First-principles data

Q: What does DFT-HSE06 give for the (101) surface of CaRhSi in P4/nmm (14.0 Å film)?
A: The D(E) averaged from about 0.2 eV below to about 0.2 eV above EF is 0.421 states/eV per atom.